Calculated properties

amorphous InGaZnO4, O atom (bonded to 3 In and 1 Ga; 3.59 Å from the defect) at interstitial H (charge -1; as a hydroxyl; nearest metals Ga at 2.7 Å, In at 2.8 Å, In at 2.8 Å, Zn at 2.9 Å and In at 2.9 Å)
functional: DFT-r2SCAN
remark: not checked against measurements; a learned potential made the glass; it may ionize in a larger cell; metals trap two of the electrons, and in HSE06 such forms are almost never as stable as charge +1; without the cell's charged background, about 0.2 eV higher per unit of positive charge; with the core hole its sign may differ
initial-state O 1s binding-energy shift (relative to its element's mean in the defect-free film): 0.20 eV
initial-state O 1s binding-energy shift (relative to the same atom without the defect): 0.00 eV